Computed values

MnFe2Co (space group P4mm), (110) surface, 7.9 Å film | DFT-r2SCAN (remark: doubtful) | work function 4.78 eV
SnGeSi3 (space group No. 8), bismuth atom occupying a tin lattice site (Bi_Sn) (next to 4 Si), 1 out of 6 | DFT-PBEsol | lattice constant a 13.30 Å | lattice constant b 4.045 Å | lattice constant c 9.900 Å | mean distance from the doped site to its 4 nearest neighbours 2.687 Å | change in volume per atom 0.660 %
Zn6S5Te (space group P3m1), Cu substituting for Zn (site 2 of 6), 1 in 18 | DFT-PBE | lattice constant a 3.900 Å | lattice constant c 19.51 Å | mean distance from the doped site to its 4 nearest neighbours 2.339 Å | change in volume per atom -1.272 %
rhombohedral SnCdO3 | DFT (LDA) | volume 12.7 Å³/atom
3R-WS2 (space group No. 160), two-dimensional crystal, 2 layers thick | HSE06@PBE (remark: doubtful) | electron affinity 3.53 eV
W2Nb (space group No. 69), (100) surface plane, d_slab = 8.0 Å | DFT-PBE | density of states within about 0.2 eV of the Fermi level 1.007 states/eV per atom
chalcopyrite InLiTe2 (space group No. 122) | DFT-r2SCAN | volume 33.3 Å³/atom
B2 CoBe, aluminum atom occupying a beryllium lattice site (Al_Be), 1 out of 16 | DFT-r2SCAN (remark: doubtful) | net spin moment of the cell 4.886 μB
Ag (space group No. 166), (11-20) surface plane, d_slab = 7.1 Å | LDA (VWN) | density of states within about 0.2 eV of the Fermi level 0.273 states/eV per atom
rock-salt SnP (space group Fm-3m), (001) surface, 5.6 Å film | DFT-PBE (remark: doubtful) | surface energy 0.29 J/m2
zinc-blende SiSn, neutral lithium in an interstitial position (Li_i), simulation box of 32 atoms | DFT-PBEsol | largest shift of a host atom 0.046 Å
MoNiSi (space group F-43m), (110) surface, 9.9 Å film | DFT-PBE | density of states within about 0.2 eV of the Fermi level 1.077 states/eV per atom | spin polarisation near the Fermi level 44.88 % | largest spin moment on one atom 0.727 μB
PtRh (space group No. 166), (11-20) surface plane, d_slab = 9.5 Å | DFT-PBEsol | work function 5.05 eV
In2NAs (space group R3m), neutral In vacancy (3-fold site), under -2% of biaxial strain in the (0001) plane (on the ordered crystal's own axes), 28-atom cell | DFT-r2SCAN | density of states within about 0.4 eV of the Fermi level 0.230 states/eV per atom
Ga2Al2P3As (space group Cm), (010) surface, 7.9 Å film | DFT-PBEsol | ionization potential 5.42 eV
V2F3Br3, two-dimensional crystal | WC | magnetic moment 0.50 μB/atom